Crystal & Symmetry & System & Functional & Seebeck coefficient with 10²⁰ holes per cm³ at 600 K from the bands alone [μV/K] & Conductivity mass with 10²⁰ holes per cm³ at 600 K [mₑ] & Complexity factor with 10²⁰ holes per cm³ at 600 K & Peak power factor with holes at 600 K for 10 fs [μW/(cm K²)] & Peak power factor with holes at 600 K for 10 fs along the best axis [μW/(cm K²)] & Ratio of the best axis's peak power factor with holes at 600 K to the worst axis's at that doping \\
\hline
LiH & P63/mmc & temperature: 600, bands: hse06, doping: 20 & Boltzmann transport at a constant relaxation time (r2SCAN's bands fitted to HSE06's, with spin-orbit coupling) & 350 & 1.15 & 5.3 & 68.9 & 103.9 & 2.0 \\
B1 sodium hydride & - & temperature: 600, bands: hse06, doping: 20 & Boltzmann transport at a constant relaxation time (r2SCAN's bands fitted to HSE06's, with spin-orbit coupling) & 432 & 1.47 & 9.7 & 108.1 & 108.1 & 1.0 \\